When an isolated pair of neutral Li and I atoms (lowest electronic state found, relative to the separate atoms) is calculated with scalar-relativistic Hartree-Fock (remark: not checked against measurements), the interaction energy at a separation of 0.35 Å is 934.2 eV, the interaction energy at a separation of 0.4 Å is 676.4 eV, the interaction energy at a separation of 0.45 Å is 507.4 eV, the interaction energy at a separation of 0.5 Å is 388.9 eV, the interaction energy at a separation of 0.6 Å is 234.2 eV and the interaction energy at a separation of 0.7 Å is 143.7 eV.

When a pair of neutral Li and Ta atoms in vacuum (lowest electronic state found, relative to the separate atoms) is calculated with scalar-relativistic r2SCAN (remark: not checked against measurements), the interaction energy at a separation of 0.4 Å is 688.0 eV, the interaction energy at a separation of 0.45 Å is 493.6 eV, the interaction energy at a separation of 0.5 Å is 360.6 eV and the interaction energy at a separation of 0.6 Å is 203.1 eV.

When a pair of neutral Mo and I atoms in vacuum (lowest electronic state found, relative to the separate atoms) is calculated with scalar-relativistic ωB97M-V (remark: not checked against measurements), the interaction energy at a separation of 0.35 Å is 8575.4 eV, the interaction energy at a separation of 0.4 Å is 5899.3 eV, the interaction energy at a separation of 0.45 Å is 4247.8 eV, the interaction energy at a separation of 0.5 Å is 3162.4 eV, the interaction energy at a separation of 0.6 Å is 1819.1 eV and the interaction energy at a separation of 0.7 Å is 1054.5 eV.

When a pair of neutral La and Pt atoms in vacuum (lowest electronic state found, relative to the separate atoms) is calculated with scalar-relativistic ωB97M-V (remark: not checked against measurements; lacks spin-orbit coupling, which matters here), the interaction energy at a separation of 2 Å is -3.520 eV and the interaction energy at a separation of 2.2 Å is -5.061 eV.

We ran scalar-relativistic ωB97M-V on a pair of neutral As and Y atoms in vacuum (lowest electronic state found, relative to the separate atoms) (remark: not checked against measurements) and found that its interaction energy at a separation of 0.7 Å is 626.9 eV, its interaction energy at a separation of 0.8 Å is 380.2 eV, its interaction energy at a separation of 0.9 Å is 243.3 eV, its interaction energy at a separation of 1 Å is 160.1 eV, its interaction energy at a separation of 1.1 Å is 106.5 eV and its interaction energy at a separation of 1.2 Å is 70.81 eV.

We ran scalar-relativistic ωB97M-V on an isolated pair of neutral Cl and Fe atoms (lowest electronic state found, relative to the separate atoms) (remark: not checked against measurements) and found that its interaction energy at a separation of 0.2 Å is 8445.8 eV, its interaction energy at a separation of 0.25 Å is 5311.2 eV, its interaction energy at a separation of 0.3 Å is 3474.9 eV, its interaction energy at a separation of 0.35 Å is 2351.1 eV, its interaction energy at a separation of 0.4 Å is 1633.0 eV and its interaction energy at a separation of 0.45 Å is 1168.7 eV.

When a pair of neutral Ti and Zn atoms in vacuum (lowest electronic state found, relative to the separate atoms) is calculated with scalar-relativistic PBE0 (remark: not checked against measurements), the interaction energy at a separation of 1.1 Å is 55.55 eV, the interaction energy at a separation of 1.2 Å is 36.46 eV, the interaction energy at a separation of 1.3 Å is 24.46 eV, the interaction energy at a separation of 1.4 Å is 16.64 eV, the interaction energy at a separation of 1.5 Å is 11.38 eV and the interaction energy at a separation of 1.6 Å is 7.805 eV.

When a pair of neutral Sc and Zr atoms in vacuum (lowest electronic state found, relative to the separate atoms) is calculated with scalar-relativistic PBE0 (remark: not checked against measurements), the interaction energy at a separation of 0.25 Å is 8888.2 eV, the interaction energy at a separation of 0.3 Å is 5872.7 eV, the interaction energy at a separation of 0.35 Å is 4053.7 eV, the interaction energy at a separation of 0.4 Å is 2789.8 eV, the interaction energy at a separation of 0.45 Å is 1988.8 eV and the interaction energy at a separation of 0.5 Å is 1465.7 eV.

We ran scalar-relativistic r2SCAN on an isolated pair of neutral Ar and Ti atoms (lowest electronic state found, relative to the separate atoms) (remark: not checked against measurements) and found that its interaction energy at a separation of 0.5 Å is 860.9 eV, its interaction energy at a separation of 0.6 Å is 518.2 eV and its interaction energy at a separation of 0.7 Å is 322.7 eV.

When an isolated pair of neutral H and Ni atoms (lowest electronic state found, relative to the separate atoms) is calculated with scalar-relativistic ωB97M-V (remark: not checked against measurements), the interaction energy at a separation of 1.2 Å is -2.188 eV.

When a pair of neutral As and Se atoms in vacuum (lowest electronic state found, relative to the separate atoms) is calculated with scalar-relativistic r2SCAN (remark: not checked against measurements), the interaction energy at a separation of 2 Å is -3.253 eV.

When a pair of neutral Mn and La atoms in vacuum (lowest electronic state found, relative to the separate atoms) is calculated with scalar-relativistic CCSD(T) (remark: not checked against measurements), the interaction energy at a separation of 1.5 Å is 11.35 eV and the interaction energy at a separation of 1.6 Å is 6.471 eV.

When an isolated pair of neutral Cu and Hf atoms (lowest electronic state found, relative to the separate atoms) is calculated with scalar-relativistic LDA (remark: not checked against measurements), the interaction energy at a separation of 0.8 Å is 399.7 eV and the interaction energy at a separation of 0.9 Å is 232.5 eV.

When a pair of neutral V and Lu atoms in vacuum (lowest electronic state found, relative to the separate atoms) is calculated with scalar-relativistic MP2 (remark: not checked against measurements; far from CCSD(T), as second order isn't enough), the interaction energy at a separation of 1.2 Å is 41.70 eV, the interaction energy at a separation of 1.3 Å is 24.46 eV, the interaction energy at a separation of 1.4 Å is 13.53 eV, the interaction energy at a separation of 1.5 Å is 6.954 eV and the interaction energy at a separation of 1.6 Å is 3.150 eV.

We ran scalar-relativistic r2SCAN on an isolated pair of neutral Ta and W atoms (lowest electronic state found, relative to the separate atoms) (remark: not checked against measurements) and found that its interaction energy at a separation of 1 Å is 258.1 eV.

When a pair of neutral H and Ne atoms in vacuum (lowest electronic state found, relative to the separate atoms) is calculated with scalar-relativistic r2SCAN (remark: not checked against measurements), the interaction energy at a separation of 0.25 Å is 168.3 eV, the interaction energy at a separation of 0.3 Å is 109.5 eV, the interaction energy at a separation of 0.35 Å is 73.18 eV, the interaction energy at a separation of 0.4 Å is 50.09 eV, the interaction energy at a separation of 0.45 Å is 35.07 eV and the interaction energy at a separation of 0.5 Å is 25.14 eV.